First-principles data

- Sc5AgSe8 (F-43m): DFT-PBEsol ΔH_f -1.5 eV atom⁻¹
- MoCoNi2Si5 (Imm2): PET-OMat-S (machine-learned potential) ΔH_f -0.3 eV atom⁻¹
- HfTi2Se (Cmcm): MS-PBEl (remark: doubtful: it includes the strain energy of another functional's geometry) ΔH_f -0.7 eV atom⁻¹
- SrRhAuGa2 (P4/nmm): DFT-HSE06 (remark: doubtful: it includes the strain energy of another functional's geometry) ΔH_f -0.7 eV atom⁻¹
- Rb2NaZrOF5 (I4mm): DFT-PBEsol ΔH_f -3.1 eV atom⁻¹
- ordered Rb0.5K0.5CuH2 (F-43m): DFT-HSE06 ΔH_f -0.1 eV atom⁻¹
- Hf3S5Te (P31m), sheet, 1 layer: r²SCAN+D3(BJ) ΔH_f -1.7 eV atom⁻¹
- Ta3B2 (P4/mbm): DFT-r2SCAN ΔH_f -0.7 eV atom⁻¹
- MAX-phase V2GaC: r²SCAN+SOC (remark: doubtful: it includes the strain energy of another functional's geometry) ΔH_f -0.6 eV atom⁻¹
- PbI2 (P3m1): DFT (LDA) (remark: doubtful: it includes the strain energy of another functional's geometry) ΔH_f -0.9 eV atom⁻¹ [measured: PbI2 (trigonal, P-3m1): formation enthalpy = -175.5 kJ/mol (298 K)]
- ordered LaAl0.25Ga0.75 (C2/m): DFT-PBEsol ΔH_f -0.6 eV atom⁻¹
- NiPdSi (P-62m): DFT-r2SCAN ΔH_f -0.5 eV atom⁻¹
- Ti3MoRh2 (P4/mmm): SevenNet-0 (machine-learned potential) ΔH_f -0.7 eV atom⁻¹
- ordered Hg0.4Zn0.6Se0.6Te0.4 (R3m): MACE-MPA-0 (machine-learned potential) ΔH_f -0.4 eV atom⁻¹
- ZrW4Mo5 (P4/mmm): DFT-PBEsol ΔH_f 0.0 eV atom⁻¹
- P2S3 (Pnma): r²SCAN+D4 (remark: doubtful: it includes the strain energy of another functional's geometry) ΔH_f -0.1 eV atom⁻¹ [measured: P2S3 (phase not stated): formation enthalpy = -19.2 kcal/mol (relative to white phosphorus)]
- ordered MoSTe0.5Se0.5 (Imm2): MS1 (remark: doubtful: it includes the strain energy of another functional's geometry) ΔH_f -0.5 eV atom⁻¹
- ordered TiRhAs0.25P0.75 (P-43m): TPSS ΔH_f -0.9 eV atom⁻¹
- LaRhNiGa2 (P4/nmm): MACE-MPA-0 (machine-learned potential) ΔH_f -0.7 eV atom⁻¹
- Zr5Ge3N (P6_3/mcm): DFT (LDA) (remark: doubtful: it includes the strain energy of another functional's geometry) ΔH_f -1.2 eV atom⁻¹
- Sn3Te2S4, two-dimensional (2D) nanosheet: PBEsol+D3(BJ) ΔH_f -0.3 eV atom⁻¹
- Sc3Ir2Ga4 (C2/m): vdW-DF-cx (remark: doubtful: it includes the strain energy of another functional's geometry) ΔH_f -0.8 eV atom⁻¹
- ScGaO3 (P63/mmc): SevenNet-0 (machine-learned potential) ΔH_f -2.5 eV atom⁻¹
- ZrMo2N3 (P6_3/mcm): DFT-r2SCAN ΔH_f -0.8 eV atom⁻¹
- Ti4MoC5 (R-3m): DFT-PBEsol ΔH_f -0.8 eV atom⁻¹
- ordered NaTa0.5Nb0.5Se1.5Te0.5 (Cm): mBEEF (remark: doubtful: it includes the strain energy of another functional's geometry) ΔH_f -0.9 eV atom⁻¹
- AgCuSn (I4/mmm): DFT-HSE06 (remark: doubtful: it includes the strain energy of another functional's geometry) ΔH_f 0.1 eV atom⁻¹
- Pb4Si4Ge5C3 (Imm2): PET-MAD-S 1.6 (machine-learned potential) ΔH_f 0.5 eV atom⁻¹
- ordered Hf0.5Zr0.5Sb0.5As0.5 (P-3m1): vdW-DF3-opt1 (remark: doubtful: it includes the strain energy of another functional's geometry) ΔH_f -1.0 eV atom⁻¹
- TiPo (P63/mmc): DFT-r2SCAN ΔH_f -0.2 eV atom⁻¹
- CoPdSb2 (P-3m1): DFT-PBEsol ΔH_f -0.3 eV atom⁻¹
- ordered Ba0.125Sr0.125Ca0.75Se (Imm2): DFT-r2SCAN ΔH_f -2.3 eV atom⁻¹